{"formula": "AsTaF8", "sg": "Cmmm, no. 65", "case": "on the lattice of SbTaF8", "xc": "PBE+D3(BJ)", "computed band gap [eV]": 2.49}
{"formula": "PrFe2GaPb", "sg": "I4mm", "xc": "SevenNet-l3i5 (machine-learned potential)", "remark": "not the ground state", "energy of formation [eV/atom]": -0.03}